Calculated properties

DFT-r2SCAN predicts that ZrCu3 in Pmmn has a ρ<sub>calc</sub> of 8.25 g/cm^3, an energy relative to competing phases of 45 meV atom⁻¹, an energy of cohesion of 4.48 eV per atom and a N(E<sub>F</sub>) of 0.57 per eV per atom.